Simulation summary

FeNiCuGe2 [Pmma] / r2SCAN meta-GGA / elastic stiffness constant C11: 256 GPa / elastic stiffness constant C12: 83.0 GPa / elastic stiffness constant C13: 73.9 GPa / elastic stiffness constant C22: 254 GPa / elastic stiffness constant C23: 89.0 GPa / elastic stiffness constant C33: 246 GPa
Zr2Pd2Ag2InAl [P-4m2] / r2SCAN meta-GGA / shortest Pd–Al distance: 2.78 angstrom / shortest Zr–Pd distance: 2.78 angstrom / shortest Zr–Ag distance: 2.81 angstrom / shortest Ag–In distance: 2.89 angstrom
Y3WC3 [Cmcm] / r2SCAN meta-GGA / total spin moment M_spin with spin–orbit coupling (SOC): 0.47 μB per formula unit
PtV2S6 [C2/m] / r2SCAN+rVV10 / shear modulus G: 28.3 GPa / elastic modulus: 71.5 GPa / Poisson ratio (ν): 0.26 / D_calc: 5.14 g/cc / inverse volume compressibility: 38.8 GPa / universal anisotropy: 3.2
Sr5Pd2Au [I4/mcm] / r2SCAN meta-GGA / (ρλ)_max (worst transport axis): 32.9 ×10⁻¹⁶ Ω m²
Ba2Ag5Ga4 [C2/m] / r2SCAN meta-GGA / average partial charge on barium by Bader partitioning: 1.28 e / average partial charge on silver by Bader partitioning: -0.37 e / average partial charge on gallium by Bader partitioning: -0.17 e
Sc2HfZrN4 [P2/m] / r2SCAN meta-GGA / daylight transmission at 10 nm thickness: 90 % / width of the photon-energy range with hyperbolic dispersion: 0.00 eV / mean ε2 over 800–2500 nm (interband only, no Drude term): 1.5
PaIBr3 [C2/m] / r2SCAN+rVV10 shifted to the HSE06 gap / calculated absorption onset relative to the band gap: 0.40 eV / direct absorption onset at α = 10 μm⁻¹: 5.06 eV / direct absorption coefficient at 589 nm: 0.00 per μm / ideal solar cell efficiency for a 0.5 μm thick absorber with direct absorption only: 1.3 %